Simulation summary

Formula	Symmetry	Theory	Shortest distance between two atoms other than H [Å]
ordered Ge₀.₂₅Si₀.₇₅	No. 12	DFT-LDA	2.336
GeSi₃Sn₂	No. 8	DFT (PBE)	2.370